DFT results

crystal & symmetry & system & method & ⟨d_NN⟩ [Å] & geometric slab thickness excluding atomic radii [Å] & minimum nearest-neighbour distance [Å] \\
\hline
CaBeZnGe2 & P4/nmm & (100) surface, 8.1 Å film & LDA & 2.468 & 6.341 & 2.238 \\
LuSi2 (lutetium silicide) & P6/mmm & (11-20) face, t_film = 4.1 Å & PBE & 2.620 & 2.209 & 2.441 \\
Fe2Ni intermetallic & Immm & (010) face, t_film = 8.4 Å & PBEsol & 2.440 & 6.744 & 2.419 \\
Ge6SiC & P3m1 & (11-20) surface, 5.7 Å film & PBEsol & 2.232 & 4.904 & 1.501 \\